First-principles data

r²SCAN run on trigonal intermetallic Ni2Al3 in P-3m1, D513, (10-11) plane sheared toward [-12-10], other stresses relaxed (remark: the indices depend on the axes' setting, which may be turned 180° about c from the usual one) finished: length of the most stretched Ni–Al bond at 17.5% shear strain = 2.768 angstrom, length of the most stretched Ni–Al bond at 21% shear strain = 2.845 angstrom, length of the most stretched Ni–Al bond at 24.5% shear strain = 2.943 angstrom, length of the most stretched Ni–Al bond at 28% shear strain = 3.079 angstrom, length of the most stretched Ni–Al bond at 29.8% shear strain = 3.150 angstrom, length of the most stretched Ni–Al bond at 31.5% shear strain = 3.264 angstrom